Ta₂VO₆ (C2/m, monoclinic), neutral vanadium-site vacancy, calculated in a cell of 36 atoms
functional: vdW-DF-C09
calculated energy separation between the highest filled and lowest empty states: 0.000 eV

In₇P₆Sb (Cm, monoclinic)
functional: PBEsol
calculated energy separation between the highest filled and lowest empty states: 0.000 eV

In₄PAs₃ (Pm, monoclinic)
functional: N12
calculated energy separation between the highest filled and lowest empty states: 0.017 eV

SnSi10C (Pm), neutral Si vacancy (site 1 of 10), 48-atom cell
functional: r2SCAN
calculated energy separation between the highest filled and lowest empty states: 0.000 eV

MgAl₂Se₄ (I4̄2m, tetragonal), As incorporated on the Se sublattice, on 1 of 20 sublattice sites
functional: DD-r²SCANH
calculated energy separation between the highest filled and lowest empty states: 2.219 eV
total spin magnetic moment of the cell: 1 Bohr magnetons
largest single-site spin moment (m_max): 0.414 Bohr magnetons

CsCdZn₃As₃ (Pmm2, orthorhombic)
functional: optPBE-vdW
calculated energy separation between the highest filled and lowest empty states: 0.000 eV

In₆AlSb₇ (Cm, monoclinic), Ge incorporated on the In sublattice (site 4 of 6), on 1 of 18 sublattice sites
functional: HSE06
calculated energy separation between the highest filled and lowest empty states: 0.000 eV

tetragonal palladium monosulfide, N incorporated on the S sublattice, on 1 of 16 sublattice sites
functional: SCAN+rVV10
calculated energy separation between the highest filled and lowest empty states: 0.000 eV

FeZrBr₆ (C2/m, monoclinic), S incorporated on the Br sublattice (site 2 of 2), on 1 of 24 sublattice sites
functional: HSE06
calculated energy separation between the highest filled and lowest empty states: 1.281 eV
total spin magnetic moment of the cell: 1 Bohr magnetons

cobalt monoselenide (CoSe), Te incorporated on the Se sublattice in a sheet, on 1 of 18 sublattice sites
functional: LDA
calculated energy separation between the highest filled and lowest empty states: 0.000 eV

Tl₂InTiCl₆ (R3̄, rhombohedral)
functional: HSE12
calculated energy separation between the highest filled and lowest empty states: 3.307 eV
largest single-site spin moment (m_max): 0.885 Bohr magnetons

β-BaV₂P₄O₁₄, Sn incorporated on the vanadium sublattice, on 1 of 4 sublattice sites
functional: HSE12s
calculated energy separation between the highest filled and lowest empty states: 0.315 eV
total spin magnetic moment of the cell: 7 Bohr magnetons
largest single-site spin moment (m_max): 2.293 Bohr magnetons